{"compound": "SnTaWO₇ (tin tantalum tungsten oxide)", "space_group": "No. 11", "method": "r2SCAN meta-GGA", "magnetic moment [μB per atom]": 0.00}
{"compound": "Cs-Ag-Cd compound CsAg₂Cd₄", "space_group": "No. 140", "method": "r2SCAN+rVV10", "magnetic moment [μB per atom]": 0.00}
{"compound": "Pb₄La₂O₁₁ (lead lanthanum oxide)", "space_group": "No. 14", "method": "r2SCAN meta-GGA", "magnetic moment [μB per atom]": 0.00}
{"compound": "CaAgHgScO₄", "space_group": "No. 10", "method": "r2SCAN meta-GGA", "magnetic moment [μB per atom]": 0.00}
{"compound": "Nd₂MgGeO₆", "space_group": "No. 14", "method": "r2SCAN meta-GGA", "remark": "4f moments left out", "magnetic moment [μB per atom]": 0.00}
{"compound": "K3NaCu4Se4", "space_group": "P-3m1", "method": "optB86b-vdW", "magnetic moment [μB per atom]": 0.00}
{"compound": "CsCdAs", "space_group": "P63/mmc", "method": "r2SCAN meta-GGA", "magnetic moment [μB per atom]": 0.00}
{"compound": "Sc₂HfC₂Br", "space_group": "No. 194", "method": "r2SCAN meta-GGA", "magnetic moment [μB per atom]": 0.00}